Calculated properties

formula; symmetry; case; theory; remark; specific surface energy [J/m²]
AgZnAsO4; P63, No. 173; (11-20)-oriented surface; r²SCAN; perhaps lowered by a distortion; 0.7
AuGaAl; F-43m, No. 216; (331)-oriented surface; r²SCAN; -; 1.1
Ca2BeZn3P4; P-3m1; (02-21) surface; r²SCAN; -; 0.5
Mg2SnSeI4; Cmcm, No. 63; (021)-oriented surface; r²SCAN; -; 0.0